{"compound": "Ga2NP", "space_group": "P3m1", "system": "O dopant on a N site (site 1 of 2), 1 out of 8", "method": "DFT-PBEsol", "substitution energy E_sub [eV]": -1.6}
{"compound": "WTi3C4", "space_group": "R-3m", "system": "Ta dopant on a Ti site (site 2 of 2), 1 out of 12", "method": "DFT-r2SCAN", "substitution energy E_sub [eV]": 0.3}